DFT results

PdNiCuSb (Pmmm) by DFT (LDA) -> volume 13.7 Å³ per atom
OsCl4 (Cmmm), +1% biaxial strain in the (001) plane by HSE06+D3 -> volume 25.7 Å³ per atom